| formula | symmetry | case | measured | functional | remark | result |
|---|---|---|---|---|---|---|
| Ba4Au2AsP | P2/m | Te on the P site, sublattice concentration 1/4 | - | r²SCAN | - | lattice constant a 8.159 Å; lattice constant b 4.780 Å; lattice constant c 8.272 Å; mean distance from the doped site to its 6 nearest neighbours 3.431 Å; change in volume per atom 1.279 % |
| Zr (zirconium) | Fm-3m | (110) surface, 14.2 Å thin film | Zr (α (hcp), P63/mmc): mean surface energy 1.9 J/m² | GGA-PBEsol | - | surface energy 1.83 J/m² |
| Fe5Ga | Cmmm | - | - | OFR2 | - | net magnetic moment 2.00 μB per atom |
| Fe2CoB2 | P4/mbm | - | - | GGA-PBEsol | - | lowest optical phonon at the zone centre (negative if imaginary) 140.0 cm⁻¹ |
| CdAl4Sb4S | R3m | (11-20) surface, 6.5 Å film | - | mBEEF | - | ionization potential 5.47 eV |
| Cu2Al2Se3Te | C2 | Br on the Se site (site 2 of 2), sublattice concentration 1/12 | - | GGA-PBEsol | - | substitution energy 1.57 eV |
| Ba4RhO | P2/m | neutral Rh vacancy, 24-atom cell | - | r²SCAN | - | density of states within about 0.4 eV of the Fermi level 0.722 states/eV per atom |
| IrGeSe | P21 | - | - | OFR2 | doubtful: it includes the strain energy of another functional's geometry | formation energy -0.46 eV per atom |
| Fe9Al15O32 | C2/m | - | - | GGA-PBEsol | not the ground state | density of states within about 0.4 eV of the Fermi level 0.434 states/eV per atom; spin polarisation near the Fermi level -96.92 %; largest spin moment on one atom 3.547 μB |
| ZnInAlTe4 | I-4 | - | - | HSE | - | lattice constant a 6.207 Å; lattice constant c 11.97 Å |
| HfGe | Fm-3m | neutral Ge vacancy, 32 atoms per supercell | - | r²SCAN | - | mean outward shift of the defect site's first shell of neighbours 0.042 Å; largest shift of a host atom 0.042 Å |
| TaSn2S3Se3 | P3m1 | neutral Ta vacancy, 36 atoms per supercell | - | r²SCAN | - | density of states within about 0.4 eV of the Fermi level 0.164 states/eV per atom |
| Mg4Pd5Au4 | P-1 | Zn on the Pd site (next to 3 Au, 5 Mg and 4 Pd), sublattice concentration 1/10 | - | HSE | - | density of states within about 0.4 eV of the Fermi level 0.268 states/eV per atom |
| YRh4Ge2 | P42/mnm | (001) surface, 9.6 Å film | - | optB88-vdW | - | density of states within about 0.2 eV of the Fermi level 0.948 states/eV per atom |
| Mn2Rh4AlSi | P4/mmm | - | - | RPA@PBEsol | doubtful: it includes the strain energy of another functional's geometry | energy of mixing from MnRh2Al and MnRh2Si in the Fm-3m structure -30.81 meV/atom |
| CsInBr3(110) surface | Fm-3m | 16.1 Å thin film | - | HISS | doubtful: it includes the strain energy of another functional's geometry | surface energy 0.09 J/m² |